H-terminated Si(100)-(2×1), one H per surface dimer atom, reaction SiH4 → SiH3* + H* (opening one of the surface's Si-Si bonds), 1.18 nm² cell, gas at 10 Pa
functional: transition-state theory on ωB97M-V//r2SCAN+rVV10
remark: r2SCAN+rVV10 missed its lab check on sticking probabilities
log10 of the net rate per site in s⁻¹, ignoring competing reactions (150 °C): -24.2
log10 of the net rate per site in s⁻¹, ignoring competing reactions (250 °C): -19.1
log10 of the net rate per site in s⁻¹, ignoring competing reactions (350 °C): -15.6
log10 of the net rate per site in s⁻¹, ignoring competing reactions (450 °C): -13.0

underdense amorphous InGaZnO₄ of density 5.53 g/cm³, O atom (bonded to 2 In and 1 Ga at 1.81 to 2.17 Å), defect-free, quenched sample 6
functional: LAK on r2SCAN geometries
remark: such values missed their lab check; a learned potential made the glass
quadrupole coupling C_Q of ¹⁷O: 4.53 MHz